First-principles data

- rhombohedral Ru4GeSi3 (R3): PET-OMat-S (machine-learned potential) formation energy -0.51 eV/atom
- hexagonal zinc sulfide: GW (G₀W₀@LDA) computed band gap 3.45 eV [measured: band gap = 3.91 eV (2H, 2 K, gap at Gamma)]